Calculated properties

* gas-phase dissociation Mo(NtBu)H2 → Mo(NtBu)H + H: PBE0-D3(BJ)//ωB97X-D3(BJ) (remark: not checked against measurements) bond dissociation energy at 0 K 2.68 eV
* PH → P + H (gas phase): r²SCAN-D4//ωB97X-D3(BJ) (remark: not checked against measurements) bond dissociation energy at 0 K 3.11 eV
* the gas-phase dissociation CH2Ph → C7H6 (SMILES [CH]c1ccccc1) + H, parent molecule: benzyl radical: PBE0-D3(BJ)//ωB97X-D3(BJ) (remark: not checked against measurements; a ground state's spin is unsure) bond dissociation energy at 0 K 4.59 eV
* SnF4(NH3) → SnF3(NH3) + F (gas phase): ωB97M-V//ωB97X-D3(BJ) (remark: not checked against measurements) bond dissociation energy at 0 K 4.75 eV
* gas-phase dissociation BMe2F → BMeF + CH3: CCSD(T)//ωB97X-D3(BJ) (remark: not checked against measurements) bond dissociation energy at 0 K 4.50 eV
* removal of OH from gaseous YI2(OH) to leave YI2: ωB97M-V//ωB97X-D3(BJ) (remark: not checked against measurements) bond dissociation energy at 0 K 5.67 eV
* gas-phase dissociation tBu-dad → (CH3)3CNCH + (CH3)3CNCH, parent molecule: 1,4-di-tert-butyl-1,4-diazabutadiene: r²SCAN-D4//ωB97X-D3(BJ) (remark: not checked against measurements) bond dissociation energy at 0 K 3.60 eV
* gas-phase dissociation SeEtF → SeF + C2H5: PBE0-D3(BJ)//ωB97X-D3(BJ) (remark: not checked against measurements) bond dissociation energy at 0 K 2.65 eV